r²SCAN+D3(BJ) run on TiSnPtS₆ (R3), sheet, 4 layers (remark: doubtful: the cells may differ in a second way, such as a distortion that only some of them made, so their differences needn't come from the stated change) finished: electron affinity = 5.7 eV
HSE run on SrScAgSSe2 (Cmcm), (110) surface, 3.8 Å film finished: mean distance to the nearest neighbour = 2.617 Å, distance between the film's outermost nuclei = 3.890 Å, shortest distance between two atoms = 2.566 Å
rMS-RPBEl run on WC-type zirconium monotelluride, Ca_Zr defect, 1 in 18 finished: density of states within about 0.4 eV of the Fermi level = 0.411 states/eV per atom
DFT-LDA run on CsCuZrSe₃ (Cmcm), Br_Se defect (6-fold site), 1 in 18 (remark: doubtful) finished: net spin moment of the cell = 0.000 μB, largest spin moment on one atom = 0.000 μB
HSE run on La₅Sn₃O (Fmmm) finished: density of states within about 0.4 eV of the Fermi level = 0.588 states/eV per atom
r²SCAN run on SrLaAuIn (F4̄3m), neutral La_In defect, 32-atom cell finished: mean outward shift of the defect site's first shell of neighbours = 0.197 Å, largest shift of a host atom = 0.708 Å
r²SCAN run on Heusler ScPd₂Sn, W_Sc defect, 1 in 8 finished: density of states within about 0.4 eV of the Fermi level = 0.428 states/eV per atom
r²SCAN run on SrAu2Ga2 (P4/nmm), neutral Ga vacancy (5-fold site), 30-atom cell finished: density of states within about 0.4 eV of the Fermi level = 0.419 states/eV per atom